Computed values

amorphous indium gallium oxide with an atomic In:Ga ratio of 1:5, Ga atom (bonded to 5 O at 1.86 to 2.02 Å) (the 2nd highest in coupling of 3 such), pristine structure from quench run 7 by LAK on r²SCAN geometries (remark: such values missed their lab check; a learned potential made the glass) -> ⁷¹Ga quadrupole coupling constant (C_Q) 10.8 MHz
amorphous gallium zinc oxide with an atomic Ga:Zn ratio of 1:2, Ga atom (bonded to 4 O; 2.80 Å from the defect) at interstitial H (charge -1; as a hydroxyl; nearest metals Ga at 2.4 Å, Ga at 2.5 Å, Zn at 2.8 Å, Ga at 2.8 Å and Zn at 3.3 Å) by r2SCAN (remark: such values missed their lab check; a learned potential made the glass; it may ionize in a larger cell; metals trap two of the electrons, and in HSE06 such forms are almost never as stable as charge +1; includes a lasting rearrangement of the glass) -> ⁷¹Ga quadrupole coupling constant (C_Q) -19.0 MHz, EFG tensor asymmetry 0.07
amorphous Ga-Zn oxide (Ga:Zn = 2:1), Ga atom (bonded to 4 O; 2.68 Å from the defect) at interstitial H (charge +1; as a hydroxyl; nearest metals Ga at 2.4 Å, Zn at 2.5 Å, Zn at 2.6 Å, Ga at 2.7 Å and Ga at 3.0 Å) by LAK on r²SCAN geometries (remark: such values missed their lab check; a learned potential made the glass; includes a lasting rearrangement of the glass) -> ⁷¹Ga quadrupole coupling constant (C_Q) 19.2 MHz
amorphous In-Ga-Zn-O (In:Ga:Zn = 1:4:1), Ga atom (bonded to 5 O; 3.63 Å from the defect) at an O vacancy holding one H (charge -1; as H on metal; the missing O was bonded to 1 In and 2 Ga; nearest metals In at 1.8 Å, Ga at 1.8 Å, Ga at 2.4 Å, Ga at 3.2 Å and Ga at 3.3 Å) by HSE06 on r²SCAN geometries (remark: such values missed their lab check; a learned potential made the glass; metals trap two of the electrons, and in HSE06 such forms are almost never as stable as charge +1) -> ⁷¹Ga quadrupole coupling constant (C_Q) -16.7 MHz
amorphous In-Ga-Zn-O (In:Ga:Zn = 3:2:1), Ga atom (bonded to 4 O at 1.80 to 1.91 Å), pristine structure from quench run 8 by LAK on r²SCAN geometries (remark: such values missed their lab check; a learned potential made the glass) -> ⁷¹Ga quadrupole coupling constant (C_Q) 20.8 MHz
amorphous In-Ga-Zn oxide (In:Ga:Zn = 3:1:2), Ga atom (bonded to 5 O; 3.68 Å from the defect) at an O vacancy (charge +2; the missing O was bonded to 1 In, 2 Ga and 1 Zn; nearest metals Zn at 2.2 Å, Ga at 2.3 Å, Ga at 2.4 Å, In at 2.5 Å and Zn at 3.4 Å) by HSE06 on r²SCAN geometries (remark: such values missed their lab check; a learned potential made the glass) -> ⁷¹Ga quadrupole coupling constant (C_Q) 15.0 MHz
amorphous In-Ga-Zn-O (In:Ga:Zn = 1:3:6), Ga atom (bonded to 4 O; 3.56 Å from the defect) at an O vacancy holding two H (charge 0; as two H on metals; the missing O was bonded to 1 Ga and 3 Zn; nearest metals Ga at 1.6 Å, Zn at 2.1 Å, Zn at 2.2 Å, Zn at 2.7 Å and Zn at 3.4 Å) by LAK on r²SCAN geometries (remark: such values missed their lab check; a learned potential made the glass; the sign means little, as η is near 1) -> ⁷¹Ga quadrupole coupling constant (C_Q) -14.6 MHz
amorphous In-Ga-Zn-O (In:Ga:Zn = 1:2:1), Ga atom (bonded to 4 O; 3.06 Å from the defect) at an O vacancy (charge +2; the missing O was bonded to 1 In, 1 Ga and 1 Zn; nearest metals Zn at 2.4 Å, Ga at 2.8 Å, In at 2.9 Å, Ga at 3.1 Å and Ga at 3.2 Å) by r2SCAN (remark: such values missed their lab check; a learned potential made the glass; the sign means little, as η is near 1) -> ⁷¹Ga quadrupole coupling constant (C_Q) -16.1 MHz, EFG tensor asymmetry 0.92